Simulation summary

With DFT (r2SCAN), we obtain for the Sc6O(11-20) surface (P-31m) a workfunction of 3.48 eV.

With r²SCAN+rVV10, we obtain for the β-MoB(130) surface a workfunction of 4.80 eV.

With DFT (r2SCAN), we obtain for the τ4-FeAl3Si2(010) surface (Pbcn) (spin polarisation off) a workfunction of 4.32 eV.

Calculations on the (110) surface of PtAg3 (Pm-3m) with DFT (r2SCAN) yield a workfunction of 4.60 eV.

Calculations on the V4MoMn(203) surface (P4/mmm) with DFT (r2SCAN) yield a workfunction of 4.00 eV.

Calculations on the Ca3AgSn3(110) surface (Imm2) with DFT (r2SCAN) yield a workfunction of 3.57 eV.

With DFT (r2SCAN), we obtain for the half-Heusler MgAuSn(110) surface a workfunction of 4.37 eV.

With DFT (r2SCAN), we obtain for the (0001) surface of LiHg3 (P63/mmc) a workfunction of 3.88 eV.

With DFT (r2SCAN), we obtain for the Tc3Co4Ge(101) surface (I4/mmm) a workfunction of 4.54 eV.

With DFT (r2SCAN), we obtain for the SrNiGe2(111) surface (Cmcm) (spin polarisation off) a workfunction of 3.70 eV.

With DFT (r2SCAN), we obtain for the Fe2Co3Ge(0001) surface (P-3m1) a workfunction of 4.64 eV.

Calculations on the Fe3Co4(112) surface (I4/mmm) with DFT (r2SCAN) yield a workfunction of 4.46 eV.

Calculations on the PrPd2Ga(001) surface (Pnma) with DFT (r2SCAN) yield a workfunction of 3.35 eV.

With DFT (r2SCAN), we obtain for the Mn2Co(010) surface (Cmcm) a workfunction of 4.41 eV.

With DFT-PBEsol, we obtain for the TiV3(001) surface (P4/nmm) a workfunction of 3.59 eV.

With r²SCAN+rVV10, we obtain for the (041) surface of NaAuIn2 (Cmcm) a workfunction of 3.71 eV.

With r²SCAN+rVV10, we obtain for the (131) surface of Mg3Bi2Te (C2/m) a workfunction of 4.34 eV.

Calculations on the (0001) surface of D019 Mn3Ga (P63/mmc) with DFT (r2SCAN) yield a workfunction of 4.32 eV.

With DFT (r2SCAN), we obtain for the PdPtSi2(210) surface (P2_1/m) a workfunction of 5.17 eV.

Calculations on the (131) surface of Ho2Pt2Cd3 (Cmmm) with DFT (r2SCAN) yield a workfunction of 3.66 eV.

With DFT (r2SCAN), we obtain for the Y3Sb2Te(10-13) surface (P-3m1) a workfunction of 3.44 eV.

Calculations on the Ti4Ge3Si(100) surface (P2_1/m) with DFT (r2SCAN) yield a workfunction of 4.03 eV.

Calculations on the Y3TiN4(201) surface (Cmmm) with DFT (r2SCAN) yield a workfunction of 1.92 eV.

Calculations on the (10-17) surface of Ti7Ni6 (R-3m) with DFT (r2SCAN) yield a workfunction of 3.90 eV.

With DFT (r2SCAN), we obtain for the MoNiB2(101) surface (Pnma) (spin polarisation off) a workfunction of 4.58 eV.

With DFT (r2SCAN), we obtain for the (10-10) surface of Ba3ZrRu2O9 (P63/mmc) a workfunction of 3.49 eV.

Calculations on the (30-31) surface of Ni3Sn-type La3Al (P63/mmc) with DFT (r2SCAN) yield a workfunction of 2.92 eV.

With DFT (r2SCAN), we obtain for the (201) surface of Zr2WSi2 (P4/mbm) a workfunction of 4.31 eV.

Calculations on the CaIn(211) surface (Pm-3m) with r²SCAN+rVV10 yield a workfunction of 3.33 eV.

With DFT (r2SCAN), we obtain for the Mn3Sn2Ge(20-21) surface (P6/mmm) a workfunction of 4.42 eV.

With r²SCAN+D4, we obtain for the Ac2Ge2Te(01-12) surface (R-3m) a workfunction of 3.43 eV.

With r²SCAN+rVV10, we obtain for the Rb3In2As2(017) surface (Immm) a workfunction of 2.52 eV.